Relaxed structures from a DFT study of interstitial O inside the layer in free-standing monolayer 2H-MoTe2

They can include metastable forms and reference structures, such as a clean host or a free molecule. Learned potentials proposed many of the starting structures, and made any amorphous part.

A slab (Mo36OTe72, charge +2), relaxed in r2SCAN+rVV10:
109
Lattice="21.2375 0 0 -10.6187 18.3922 0 0 0 20" pbc="T T F"
Te 0.035 2.099 8.071
Te 17.663 2.101 8.075
Te -1.771 5.146 8.134
Te 8.85 17.274 8.149
Te 3.507 2.044 8.229
Te 7.074 2.049 8.196
Te 10.627 2.05 8.199
Te 14.191 2.045 8.23
Te 1.746 5.121 8.22
Te 5.303 5.11 8.194
Te 8.85 5.107 8.201
Te 12.397 5.11 8.195
Te 15.951 5.122 8.223
Te -3.536 8.193 8.205
Te -0.004 8.192 8.205
Te 3.54 8.178 8.192
Te 7.081 8.165 8.196
Te 10.62 8.165 8.198
Te 14.159 8.178 8.194
Te 5.31 11.228 8.198
Te 8.85 11.221 8.195
Te 12.389 11.228 8.198
Te -5.313 11.25 8.202
Te -1.769 11.26 8.194
Te 1.774 11.251 8.2
Te -7.091 14.313 8.205
Te -3.543 14.318 8.2
Te 0.005 14.318 8.201
Te 3.553 14.314 8.205
Te 7.075 14.276 8.197
Te 10.624 14.275 8.197
Te -8.888 17.377 8.187
Te -5.329 17.378 8.203
Te -1.769 17.385 8.209
Te 1.791 17.379 8.204
Te 5.348 17.379 8.188
Mo 7.062 0.015 9.997
Mo 10.637 0.014 9.998
Mo 17.736 0.01 10.001
Mo 21.202 0.01 10.001
O 19.47 1.2 10.003
Mo 1.654 3.043 9.998
Mo 16.04 3.045 10.001
Mo 5.303 3.072 9.997
Mo 8.848 3.064 9.997
Mo 12.398 3.074 9.999
Mo -1.768 3.191 10.001
Mo -3.484 6.128 9.998
Mo -0.054 6.126 9.997
Mo 3.533 6.136 9.995
Mo 7.074 6.126 9.996
Mo 10.626 6.125 9.997
Mo 14.165 6.137 9.998
Mo -1.77 9.219 9.996
Mo 1.778 9.201 9.995
Mo 5.31 9.184 9.996
Mo 8.849 9.185 9.997
Mo 12.39 9.186 9.997
Mo 15.922 9.2 9.997
Mo 7.084 12.24 9.997
Mo 10.616 12.24 9.998
Mo -3.539 12.273 9.996
Mo 0.002 12.271 9.996
Mo 3.551 12.265 9.996
Mo 14.147 12.265 9.997
Mo -5.319 15.336 9.997
Mo -1.77 15.336 9.997
Mo 1.782 15.336 9.998
Mo 5.334 15.346 9.999
Mo 8.85 15.293 9.999
Mo 12.366 15.345 9.999
Mo -7.128 18.374 9.998
Mo 3.589 18.375 10
Te 3.508 2.045 11.766
Te 7.073 2.049 11.798
Te 10.625 2.05 11.798
Te 14.189 2.045 11.77
Te 1.748 5.123 11.773
Te 5.303 5.111 11.798
Te 8.849 5.108 11.792
Te 12.396 5.111 11.801
Te 15.952 5.124 11.775
Te -3.535 8.195 11.789
Te -0.003 8.194 11.786
Te 3.54 8.178 11.799
Te 7.08 8.165 11.796
Te 10.619 8.166 11.796
Te 14.159 8.179 11.801
Te 1.774 11.25 11.791
Te 5.31 11.227 11.794
Te 8.85 11.22 11.8
Te 12.389 11.228 11.796
Te -5.312 11.251 11.791
Te -1.769 11.26 11.797
Te -7.089 14.312 11.791
Te -3.543 14.317 11.794
Te 0.004 14.317 11.792
Te 3.552 14.312 11.79
Te 7.075 14.274 11.8
Te 10.625 14.274 11.8
Te -8.885 17.377 11.812
Te -5.328 17.377 11.792
Te -1.77 17.384 11.786
Te 1.789 17.377 11.794
Te 5.347 17.377 11.813
Te 0.039 2.102 11.929
Te 17.662 2.102 11.927
Te -1.769 5.149 11.863
Te 8.85 17.272 11.853

A slab (Mo36OTe72, charge +2), relaxed in HSE06:
109
Lattice="21.0747 0 0 -10.5374 18.2512 0 0 0 20" pbc="T T F"
Te 3.533 2.019 8.21
Te 7.029 2.027 8.2
Te 10.533 2.026 8.201
Te 14.035 2.019 8.207
Te 0.087 2.083 8.177
Te 17.472 2.077 8.179
Te -1.759 5.062 8.169
Te 1.756 5.089 8.204
Te 5.272 5.07 8.215
Te 8.782 5.066 8.208
Te 12.294 5.072 8.217
Te 15.805 5.092 8.214
Te -3.513 8.107 8.22
Te 0 8.109 8.215
Te 3.514 8.118 8.199
Te 7.022 8.114 8.208
Te 10.542 8.114 8.208
Te 14.05 8.115 8.202
Te 12.299 11.149 8.199
Te -5.263 11.156 8.209
Te -1.756 11.153 8.204
Te 1.752 11.157 8.21
Te 5.267 11.152 8.201
Te 8.78 11.152 8.215
Te -7.026 14.197 8.214
Te -3.512 14.195 8.203
Te 0.001 14.196 8.204
Te 3.518 14.198 8.22
Te 7.008 14.184 8.211
Te 10.555 14.187 8.204
Te 8.785 17.137 8.177
Te -8.786 17.244 8.167
Te -5.272 17.24 8.217
Te -1.755 17.232 8.209
Te 1.76 17.238 8.216
Te 5.278 17.24 8.169
Mo 7.034 0.009 9.999
Mo 10.529 0.009 9.999
O 19.319 1.015 10.002
Mo 5.282 3.032 10
Mo 8.781 3.032 9.999
Mo 12.281 3.033 10
Mo -1.755 3.092 10.001
Mo 1.815 3.076 9.999
Mo 15.749 3.076 10.002
Mo -3.478 6.068 10.006
Mo -0.032 6.067 9.996
Mo 3.511 6.1 9.997
Mo 7.034 6.089 9.999
Mo 10.529 6.089 10
Mo 14.052 6.1 10.003
Mo -1.756 9.13 10
Mo 1.769 9.128 9.998
Mo 5.26 9.131 9.999
Mo 8.782 9.117 9.999
Mo 12.303 9.131 10
Mo 15.794 9.129 10.002
Mo -3.502 12.173 9.999
Mo -0.009 12.173 9.999
Mo 3.517 12.155 10
Mo 7.011 12.162 10.001
Mo 10.553 12.162 9.997
Mo 14.046 12.156 9.998
Mo 8.783 15.144 9.999
Mo -8.778 15.247 9.994
Mo -5.265 15.208 9.998
Mo -1.756 15.198 9.999
Mo 1.753 15.207 10
Mo 5.268 15.247 10.005
Mo -10.493 18.227 10
Mo -7.055 18.231 10.003
Mo 3.544 18.231 9.997
Mo 6.983 18.227 10.001
Te 3.53 2.018 11.793
Te 7.031 2.025 11.798
Te 10.534 2.026 11.798
Te 14.03 2.019 11.79
Te 0.093 2.077 11.823
Te 17.476 2.082 11.825
Te -1.752 5.062 11.833
Te 1.76 5.092 11.788
Te 5.271 5.072 11.782
Te 8.781 5.066 11.79
Te 12.291 5.07 11.785
Te 15.807 5.09 11.797
Te -3.511 8.111 11.785
Te 0.002 8.108 11.78
Te 3.514 8.115 11.797
Te 7.022 8.114 11.79
Te 10.541 8.115 11.791
Te 14.049 8.119 11.8
Te 5.265 11.15 11.798
Te -5.264 11.158 11.789
Te -1.756 11.154 11.795
Te 1.752 11.156 11.789
Te 8.784 11.152 11.783
Te 12.297 11.152 11.797
Te -7.028 14.198 11.779
Te -3.513 14.196 11.794
Te 0 14.196 11.794
Te 3.515 14.197 11.784
Te 7.01 14.187 11.794
Te 10.557 14.183 11.787
Te 8.78 17.135 11.823
Te -8.788 17.239 11.831
Te -5.27 17.238 11.783
Te -1.756 17.231 11.788
Te 1.76 17.24 11.781
Te 5.275 17.244 11.833

A slab (Mo36OTe72, charge -2), relaxed in r2SCAN+rVV10:
109
Lattice="21.2375 0 0 -10.6187 18.3922 0 0 0 20" pbc="T T F"
Te 0.177 2.147 7.925
Te 3.564 2.036 8.235
Te 7.085 2.034 8.229
Te 10.613 2.041 8.21
Te 14.139 2.043 8.204
Te 17.616 2.14 8.195
Te 1.773 5.135 8.236
Te 5.317 5.114 8.2
Te 8.847 5.106 8.226
Te 12.382 5.109 8.234
Te 15.893 5.146 8.187
Te -3.536 8.19 8.207
Te -0.004 8.195 8.185
Te 3.532 8.184 8.226
Te 7.075 8.172 8.223
Te 10.621 8.174 8.216
Te 14.167 8.193 8.226
Te -5.293 11.247 8.205
Te -1.763 11.242 8.229
Te 1.768 11.249 8.218
Te 5.302 11.235 8.203
Te 8.846 11.231 8.226
Te 12.412 11.234 8.221
Te -7.061 14.299 8.201
Te -3.533 14.31 8.228
Te 0.005 14.309 8.207
Te 3.544 14.311 8.225
Te 7.066 14.289 8.195
Te 10.634 14.255 8.177
Te 8.891 17.253 8.19
Te -5.291 17.358 8.183
Te -1.761 17.368 8.221
Te 1.778 17.375 8.229
Te 5.313 17.375 8.161
Te -1.78 5.058 8.309
Te -8.896 17.388 8.302
Mo 10.617 0.012 10.014
Mo -0.004 0.377 9.998
O 19.393 0.978 9.994
Mo -1.446 2.871 10.001
Mo 1.735 3.045 10.004
Mo 12.369 3.041 10.015
Mo 5.33 3.094 10.01
Mo 8.858 3.056 10.015
Mo 15.802 3.163 10.008
Mo 3.574 6.135 10.01
Mo 7.068 6.125 10.013
Mo 10.608 6.138 10.016
Mo 0.022 6.211 10.008
Mo 14.156 6.152 10.014
Mo 17.6 6.182 10.01
Mo -5.287 9.228 10.013
Mo -1.753 9.187 10.012
Mo 1.744 9.207 10.01
Mo 5.305 9.209 10.01
Mo 8.85 9.183 10.011
Mo 12.389 9.196 10.013
Mo 10.636 12.247 10.005
Mo -7.04 12.263 10.009
Mo -3.542 12.261 10.012
Mo 0.008 12.281 10.012
Mo 3.548 12.255 10.008
Mo 7.048 12.256 10.005
Mo 8.87 15.166 9.998
Mo 12.385 15.215 10.001
Mo -5.309 15.346 10.009
Mo -1.749 15.325 10.013
Mo 1.762 15.323 10.01
Mo 5.317 15.362 10.002
Mo 7.002 18.347 9.998
Mo -6.998 18.372 10.004
Mo -3.543 18.366 10.012
Mo 3.574 18.382 10.008
Te -1.778 5.052 11.703
Te -8.901 17.388 11.698
Te 3.558 2.033 11.777
Te 7.081 2.033 11.797
Te 10.614 2.04 11.82
Te 14.144 2.04 11.816
Te 17.624 2.134 11.809
Te 1.771 5.13 11.778
Te 5.314 5.112 11.822
Te 8.845 5.107 11.804
Te 12.383 5.109 11.796
Te 15.897 5.142 11.835
Te -3.535 8.188 11.817
Te -0.003 8.192 11.835
Te 3.532 8.183 11.795
Te 7.074 8.175 11.801
Te 10.62 8.177 11.81
Te 14.167 8.194 11.801
Te -5.296 11.249 11.819
Te -1.763 11.242 11.795
Te 1.772 11.249 11.802
Te 5.305 11.239 11.812
Te 8.846 11.237 11.788
Te 12.408 11.239 11.797
Te -7.067 14.303 11.811
Te -3.536 14.311 11.794
Te 0.007 14.31 11.817
Te 3.55 14.313 11.788
Te 7.07 14.293 11.807
Te 10.631 14.26 11.825
Te 8.893 17.254 11.802
Te -5.297 17.359 11.833
Te -1.763 17.368 11.805
Te 1.783 17.374 11.792
Te 5.321 17.375 11.843
Te 0.173 2.141 12.075

A slab (Mo36OTe72, charge -2, net moment 2 μB), relaxed in r2SCAN+rVV10:
109
Lattice="21.2375 0 0 -10.6187 18.3922 0 0 0 20" pbc="T T F"
Te 10.641 2.046 7.939
Te 7.106 2.053 7.941
Te 5.329 5.13 7.941
Te 8.876 5.127 7.948
Te -0.033 8.161 7.946
Te 3.524 8.184 7.925
Te 7.091 8.196 7.939
Te -1.816 11.215 7.939
Te 1.715 11.213 7.917
Te 5.271 11.224 7.931
Te -3.569 14.286 7.946
Te -0.052 14.274 7.917
Te 3.459 14.26 7.928
Te 6.974 14.27 7.904
Te 1.735 17.349 7.931
Te 5.225 17.3 7.905
Te -1.771 17.355 7.925
Te 14.196 2.01 7.985
Te 0.063 2.093 8.015
Te 3.569 2.062 7.986
Te 15.949 5.049 7.99
Te -1.772 5.086 7.982
Te 1.778 5.145 7.955
Te 12.415 5.101 7.974
Te -3.567 8.141 7.976
Te 10.624 8.204 7.975
Te 14.143 8.167 7.983
Te -5.353 11.235 7.976
Te 8.837 11.293 7.986
Te 12.346 11.291 7.99
Te -7.102 14.318 7.983
Te -8.776 17.403 8.014
Te -5.275 17.362 7.955
Te 17.768 1.89 8.116
Te 10.52 14.446 8.116
Te 8.999 17.459 8.24
Mo 7.12 -0.001 9.731
Mo 5.359 3.096 9.74
Mo 8.876 3.073 9.732
Mo 3.557 6.169 9.731
Mo 7.097 6.154 9.732
Mo -1.791 9.189 9.746
Mo 1.742 9.192 9.725
Mo 5.291 9.189 9.723
Mo -3.558 12.25 9.746
Mo -0.042 12.239 9.722
Mo 3.473 12.217 9.718
Mo -1.789 15.308 9.725
Mo 1.696 15.295 9.718
Mo 5.203 15.267 9.744
Mo -0.017 18.383 9.723
Mo 3.646 0.001 9.782
Mo 12.401 3.04 9.752
Mo 15.943 3.025 9.795
Mo -1.665 3.111 9.833
Mo 1.822 3.159 9.782
Mo 10.635 6.142 9.752
Mo 14.179 6.114 9.773
Mo 17.696 6.106 9.78
Mo -0.006 6.152 9.762
Mo 8.831 9.222 9.752
Mo 12.383 9.226 9.773
Mo 15.912 9.188 9.765
Mo 6.992 12.26 9.752
Mo 10.591 12.298 9.795
Mo 14.134 12.275 9.78
Mo -5.294 15.314 9.761
Mo 8.496 15.268 9.824
Mo -8.759 15.399 9.833
Mo 6.851 18.12 9.824
Mo 3.493 18.321 9.752
Mo 0.345 0.199 9.92
O 8.042 16.906 11.051
Te 17.773 1.887 11.536
Te 10.624 2.03 11.53
Te 3.611 2.087 11.542
Te 7.115 2.051 11.524
Te 5.332 5.139 11.524
Te 8.861 5.118 11.528
Te 12.396 5.092 11.544
Te -0.014 8.19 11.541
Te 3.528 8.194 11.524
Te 7.068 8.189 11.53
Te 10.606 8.193 11.544
Te -1.794 11.227 11.536
Te 1.718 11.219 11.523
Te 5.241 11.206 11.525
Te 8.803 11.273 11.55
Te 3.434 14.246 11.519
Te -3.535 14.288 11.541
Te -0.046 14.274 11.523
Te 10.519 14.452 11.536
Te 1.704 17.331 11.526
Te -1.76 17.353 11.524
Te 14.162 1.99 11.55
Te 15.942 5.065 11.58
Te -1.763 5.151 11.598
Te 1.809 5.196 11.557
Te -3.553 8.167 11.551
Te 14.146 8.17 11.558
Te -5.324 11.234 11.551
Te 12.355 11.277 11.581
Te 6.87 14.205 11.649
Te -7.041 14.293 11.598
Te 5.117 17.242 11.648
Te -5.216 17.364 11.557
Te 0.12 2.253 11.671
Te -8.608 17.373 11.672
Te 9.508 17.753 12.096

A slab (Mo36OTe72, charge -2), relaxed in r2SCAN+rVV10:
109
Lattice="21.2375 0 0 -10.6187 18.3922 0 0 0 20" pbc="T T F"
Te 3.546 2.023 8.223
Te 7.08 2.038 8.211
Te 10.617 2.039 8.199
Te 14.155 2.038 8.217
Te 0.068 2.084 8.153
Te 17.636 2.082 8.156
Te -1.775 5.121 8.19
Te 1.755 5.127 8.221
Te 5.305 5.108 8.205
Te 8.846 5.106 8.21
Te 12.389 5.105 8.208
Te 15.927 5.121 8.203
Te -3.534 8.182 8.213
Te -0.004 8.191 8.197
Te 3.534 8.18 8.211
Te 7.075 8.175 8.21
Te 10.617 8.175 8.212
Te 14.162 8.178 8.208
Te -5.305 11.243 8.206
Te -1.768 11.248 8.206
Te 1.769 11.247 8.209
Te 5.304 11.242 8.199
Te 8.844 11.244 8.208
Te 12.393 11.242 8.208
Te -7.071 14.308 8.213
Te -3.532 14.304 8.206
Te -0.001 14.305 8.199
Te 3.535 14.309 8.209
Te 7.072 14.307 8.217
Te 10.628 14.299 8.201
Te 8.852 17.3 8.156
Te -8.842 17.362 8.189
Te -5.297 17.359 8.196
Te -1.765 17.367 8.21
Te 1.77 17.366 8.209
Te 5.301 17.367 8.166
Mo 10.621 0.004 9.999
O 19.452 1.014 10
Mo -1.765 3.117 10
Mo 1.798 3.085 10
Mo 5.317 3.068 10
Mo 8.856 3.059 9.999
Mo 12.371 3.057 10
Mo 15.906 3.094 10
Mo -3.532 6.134 10
Mo 3.544 6.138 10
Mo 7.075 6.13 10
Mo 10.616 6.127 9.999
Mo 14.156 6.138 10
Mo -0.04 6.169 10
Mo -5.308 9.205 10
Mo -1.758 9.214 10
Mo 1.759 9.205 10
Mo 5.306 9.207 10
Mo 8.844 9.198 9.999
Mo 12.393 9.2 9.999
Mo -7.071 12.259 10
Mo -3.536 12.264 10
Mo -0.001 12.274 10
Mo 3.543 12.263 10
Mo 7.062 12.253 9.999
Mo 10.623 12.258 9.999
Mo -8.845 15.334 10
Mo -5.289 15.331 10
Mo -1.76 15.321 10
Mo 1.758 15.321 10
Mo 8.864 15.295 10
Mo 5.287 15.357 9.999
Mo -7.066 18.338 10
Mo -10.571 18.374 10
Mo -3.538 18.38 10
Mo 3.554 18.361 10
Mo 7.008 18.352 10
Te 3.547 2.023 11.777
Te 7.08 2.038 11.789
Te 10.617 2.039 11.8
Te 14.155 2.038 11.783
Te 0.068 2.084 11.847
Te 17.636 2.082 11.844
Te -1.775 5.121 11.81
Te 1.755 5.128 11.779
Te 5.306 5.108 11.794
Te 8.847 5.106 11.789
Te 12.388 5.105 11.791
Te 15.926 5.121 11.797
Te -3.535 8.182 11.787
Te -0.004 8.192 11.803
Te 3.534 8.18 11.788
Te 7.075 8.176 11.789
Te 10.617 8.175 11.787
Te 14.161 8.178 11.791
Te -5.305 11.243 11.794
Te -1.768 11.248 11.793
Te 1.769 11.248 11.79
Te 5.304 11.242 11.8
Te 8.844 11.244 11.79
Te 12.393 11.242 11.791
Te -7.071 14.308 11.786
Te -3.532 14.304 11.793
Te -0.001 14.306 11.8
Te 3.535 14.309 11.79
Te 7.072 14.307 11.782
Te 10.628 14.299 11.797
Te 8.852 17.299 11.844
Te -8.842 17.362 11.81
Te -5.297 17.359 11.803
Te -1.765 17.367 11.789
Te 1.77 17.366 11.79
Te 5.301 17.367 11.833

A slab (Mo36OTe72, charge -2), relaxed in HSE06:
109
Lattice="21.0747 0 0 -10.5374 18.2512 0 0 0 20" pbc="T T F"
Te 3.512 2.015 8.228
Te 7.024 2.022 8.216
Te 10.536 2.022 8.216
Te 14.044 2.014 8.22
Te 0.042 2.059 8.179
Te 17.514 2.051 8.175
Te -1.756 5.103 8.185
Te 1.75 5.081 8.219
Te 5.264 5.066 8.221
Te 8.781 5.067 8.222
Te 12.3 5.067 8.217
Te 15.821 5.079 8.23
Te -3.507 8.133 8.21
Te -0.003 8.127 8.22
Te 3.509 8.115 8.219
Te 7.024 8.113 8.222
Te 10.541 8.113 8.222
Te 14.056 8.115 8.216
Te -5.263 11.158 8.218
Te -1.755 11.164 8.213
Te 1.753 11.157 8.217
Te 5.265 11.156 8.219
Te 8.782 11.16 8.22
Te 12.299 11.157 8.215
Te -7.009 14.192 8.215
Te -3.505 14.192 8.211
Te -0.006 14.191 8.213
Te 3.497 14.19 8.215
Te 7.014 14.201 8.227
Te 10.552 14.199 8.223
Te -8.754 17.223 8.183
Te -5.256 17.225 8.214
Te -1.756 17.231 8.217
Te 1.746 17.225 8.214
Te 5.243 17.221 8.185
Te 8.786 17.186 8.178
O 19.319 1.016 10
Mo 5.279 3.035 10.003
Mo 8.78 3.034 10.003
Mo 12.284 3.037 10.001
Mo 15.78 3.046 10
Mo -1.765 3.137 10.001
Mo 1.774 3.064 10.002
Mo -3.474 6.125 10.001
Mo -0.023 6.104 10.003
Mo 3.511 6.093 10.004
Mo 7.024 6.083 10.005
Mo 10.541 6.081 10.003
Mo 14.049 6.096 10.001
Mo -5.263 9.133 10.002
Mo 1.756 9.136 10.005
Mo 5.265 9.128 10.005
Mo 8.782 9.128 10.004
Mo 12.302 9.131 10.003
Mo -1.76 9.151 10.003
Mo -7.018 12.167 10.003
Mo -3.505 12.174 10.003
Mo -0.004 12.171 10.004
Mo 3.505 12.166 10.005
Mo 7.018 12.163 10.004
Mo 10.549 12.163 10.003
Mo -8.743 15.224 10.002
Mo -5.248 15.198 10.003
Mo -1.757 15.201 10.003
Mo 1.738 15.197 10.003
Mo 5.227 15.223 10.002
Mo 8.787 15.185 10.001
Mo -10.452 18.208 10.001
Mo -7.016 18.207 10.002
Mo -3.507 18.245 10.003
Mo -0.004 18.244 10.002
Mo 3.503 18.213 10.001
Mo 6.947 18.204 10
Te 3.511 2.014 11.776
Te 7.025 2.021 11.79
Te 10.538 2.022 11.788
Te 14.045 2.014 11.781
Te 0.041 2.059 11.822
Te 17.514 2.051 11.825
Te -1.757 5.102 11.818
Te 1.749 5.08 11.787
Te 5.264 5.066 11.787
Te 8.782 5.067 11.785
Te 12.301 5.066 11.787
Te 15.821 5.078 11.772
Te -3.508 8.132 11.795
Te -0.004 8.126 11.787
Te 3.509 8.114 11.791
Te 7.025 8.113 11.788
Te 10.542 8.112 11.785
Te 14.057 8.114 11.789
Te -5.264 11.157 11.788
Te -1.755 11.163 11.794
Te 1.753 11.157 11.792
Te 5.266 11.157 11.791
Te 8.783 11.161 11.788
Te 12.299 11.157 11.79
Te -7.01 14.193 11.789
Te -3.505 14.192 11.795
Te -0.006 14.192 11.794
Te 3.498 14.191 11.792
Te 7.014 14.203 11.778
Te 10.552 14.2 11.781
Te -8.755 17.224 11.82
Te -5.257 17.226 11.791
Te -1.755 17.232 11.789
Te 1.747 17.226 11.79
Te 5.243 17.223 11.817
Te 8.786 17.187 11.824

A slab (Mo36OTe72, charge -2), relaxed in HSE06:
109
Lattice="21.0747 0 0 -10.5374 18.2512 0 0 0 20" pbc="T T F"
Te 0.172 2.127 7.93
Te 3.537 2.021 8.235
Te 7.028 2.016 8.224
Te 10.529 2.023 8.198
Te 14.029 2.027 8.197
Te 17.486 2.139 8.225
Te 1.762 5.095 8.235
Te 5.275 5.074 8.193
Te 8.775 5.066 8.218
Te 12.283 5.067 8.23
Te 15.761 5.115 8.18
Te -3.512 8.131 8.199
Te -0.004 8.129 8.181
Te 3.504 8.121 8.224
Te 7.018 8.109 8.218
Te 10.537 8.112 8.208
Te 14.056 8.136 8.219
Te 5.26 11.148 8.198
Te 8.774 11.145 8.23
Te 12.318 11.146 8.219
Te -5.253 11.163 8.196
Te -1.749 11.154 8.226
Te 1.756 11.163 8.214
Te 10.554 14.134 8.18
Te -7.008 14.186 8.199
Te -3.508 14.202 8.226
Te 0.008 14.2 8.2
Te 3.525 14.204 8.229
Te 7.013 14.177 8.197
Te 8.84 17.116 8.225
Te -5.256 17.225 8.181
Te -1.748 17.233 8.214
Te 1.77 17.244 8.229
Te 5.281 17.245 8.161
Te -1.773 5.022 8.317
Te -8.831 17.247 8.317
Mo 10.533 0.015 9.999
Mo 0.003 0.395 10
O 19.242 0.97 10
Mo -1.413 2.847 10
Mo 1.73 3.027 10
Mo 8.791 3.03 9.999
Mo 12.268 3.009 9.999
Mo 5.289 3.073 9.999
Mo 15.658 3.157 10
Mo 3.55 6.086 9.999
Mo 7.01 6.075 9.999
Mo 10.522 6.092 9.999
Mo 14.043 6.111 9.999
Mo 17.446 6.145 10
Mo 0.029 6.163 10
Mo -1.74 9.112 9.999
Mo 1.727 9.137 9.999
Mo 5.264 9.14 9.999
Mo 8.781 9.108 9.999
Mo 12.29 9.124 9.999
Mo -5.248 9.164 9.999
Mo 10.557 12.147 9.999
Mo -6.981 12.166 9.999
Mo -3.517 12.165 9.999
Mo 0.011 12.189 9.999
Mo 3.523 12.156 9.999
Mo 6.984 12.161 9.999
Mo 8.807 15.023 10
Mo 12.288 15.078 10
Mo -5.273 15.231 9.999
Mo -1.732 15.208 9.999
Mo 1.748 15.205 9.999
Mo 5.283 15.251 10
Mo -6.942 18.236 10
Mo -3.517 18.22 9.999
Mo 3.556 18.243 10
Mo 6.942 18.204 10
Te -1.773 5.022 11.682
Te -8.831 17.246 11.682
Te 3.538 2.021 11.764
Te 7.028 2.016 11.774
Te 10.528 2.023 11.8
Te 14.028 2.027 11.802
Te 17.486 2.14 11.774
Te 1.762 5.095 11.764
Te 5.276 5.074 11.806
Te 8.775 5.066 11.78
Te 12.283 5.068 11.769
Te 15.761 5.115 11.819
Te -3.512 8.131 11.8
Te -0.004 8.129 11.818
Te 3.504 8.121 11.775
Te 7.018 8.109 11.78
Te 10.537 8.112 11.791
Te 14.056 8.136 11.78
Te 5.26 11.148 11.8
Te 8.774 11.145 11.769
Te 12.318 11.146 11.779
Te -5.253 11.163 11.802
Te -1.749 11.154 11.772
Te 1.756 11.163 11.785
Te 10.554 14.133 11.819
Te -7.008 14.186 11.8
Te -3.508 14.202 11.772
Te 0.008 14.2 11.799
Te 3.525 14.204 11.77
Te 7.013 14.177 11.802
Te 8.84 17.115 11.774
Te -5.256 17.225 11.818
Te -1.748 17.233 11.785
Te 1.77 17.244 11.77
Te 5.281 17.244 11.839
Te 0.172 2.127 12.07

A slab (Mo36OTe72, charge -1, net moment 1 μB), relaxed in HSE06:
109
Lattice="21.0747 0 0 -10.5374 18.2512 0 0 0 20" pbc="T T F"
Te 0.085 2.159 8.105
Te 3.516 2.025 8.222
Te 7.024 2.023 8.216
Te 10.533 2.025 8.208
Te 14.039 2.018 8.22
Te 17.487 2.088 8.164
Te -1.758 5.092 8.18
Te 1.763 5.112 8.219
Te 5.267 5.072 8.213
Te 8.78 5.067 8.215
Te 12.294 5.069 8.218
Te 15.802 5.089 8.214
Te -3.508 8.116 8.217
Te -0.004 8.124 8.212
Te 3.508 8.123 8.204
Te 7.019 8.107 8.214
Te 10.537 8.113 8.217
Te 14.052 8.116 8.206
Te -5.258 11.148 8.214
Te 5.248 11.135 8.204
Te 8.767 11.148 8.223
Te 12.306 11.146 8.213
Te -1.752 11.158 8.207
Te 1.75 11.156 8.213
Te 6.969 14.144 8.164
Te -6.99 14.176 8.185
Te -3.502 14.194 8.216
Te 0.002 14.195 8.207
Te 3.511 14.198 8.225
Te 10.558 14.166 8.23
Te 8.82 17.106 8.232
Te -8.79 17.235 8.232
Te -5.265 17.229 8.21
Te -1.749 17.236 8.215
Te 1.767 17.236 8.216
Te 5.295 17.236 8.187
Mo 10.545 0.004 10
Mo 0.046 0.172 10
O 19.311 1.075 10
Mo 5.273 3.047 10
Mo 8.784 3.037 10
Mo 12.28 3.034 10
Mo -1.755 3.118 10
Mo 1.772 3.091 10
Mo 15.772 3.07 10
Mo -3.493 6.084 10
Mo -0.026 6.101 10
Mo 3.523 6.115 10
Mo 7.022 6.08 10
Mo 10.536 6.082 10
Mo 14.05 6.1 10
Mo -1.753 9.14 10
Mo 1.755 9.129 10
Mo 5.256 9.12 10
Mo 8.771 9.116 10
Mo 12.305 9.12 10
Mo 15.805 9.121 10
Mo 10.548 12.129 10
Mo -7.005 12.168 10
Mo -3.5 12.162 10
Mo -0.003 12.172 10
Mo 3.507 12.155 10
Mo 6.976 12.15 10
Mo 8.687 15.026 10
Mo -8.702 15.151 10
Mo -5.26 15.198 10
Mo -1.743 15.206 10
Mo 1.745 15.209 10
Mo 5.278 15.22 10
Mo -7.006 18.241 10
Mo -3.508 18.242 10
Mo 3.54 18.228 10
Mo 6.997 18.246 10
Te 3.516 2.025 11.777
Te 7.024 2.023 11.783
Te 10.533 2.025 11.792
Te 14.039 2.018 11.78
Te 17.486 2.088 11.835
Te -1.758 5.092 11.819
Te 1.763 5.112 11.78
Te 5.267 5.072 11.787
Te 8.78 5.067 11.784
Te 12.294 5.069 11.782
Te 15.802 5.089 11.785
Te -3.508 8.116 11.782
Te -0.004 8.124 11.788
Te 3.508 8.123 11.796
Te 7.019 8.107 11.785
Te 10.537 8.113 11.783
Te 14.052 8.116 11.793
Te -5.258 11.148 11.785
Te 5.247 11.135 11.795
Te 8.767 11.148 11.777
Te 12.306 11.146 11.786
Te -1.752 11.159 11.792
Te 1.75 11.156 11.787
Te 6.969 14.144 11.835
Te -6.99 14.176 11.814
Te -3.502 14.194 11.783
Te 0.002 14.195 11.793
Te 3.511 14.198 11.774
Te 10.558 14.166 11.77
Te 8.82 17.106 11.768
Te -8.79 17.235 11.767
Te -5.265 17.229 11.789
Te -1.749 17.236 11.784
Te 1.767 17.236 11.783
Te 5.295 17.236 11.813
Te 0.084 2.159 11.895
